Within DFT (r2SCAN), Ge at the Σ13 (31-40)[0001] STGB in hcp Ru (one solute atom per 0.83 nm²) (remark: this method missed its lab check) is found to have a min E$_{seg}$ vs. substitutional solute in bulk Ru (E$_{seg}$ < 0: segregation favored) of -1.30 eV.